{"compound": "bare Co(0001)", "system": "surface Co atom (bonded to 9 Co, and to C of the adsorbate; 0.1 Å above the adsorbate-free surface's top heavy atom; one of 3 alike) beside intact adsorbed CO, coverage 1.19 per nm²", "method": "r2SCAN+rVV10", "shortest bond length Co-Co [Å]": 2.45, "longest bond length Co-Co [Å]": 2.48, "bond length Co-C (to the adsorbate) [Å]": 1.96}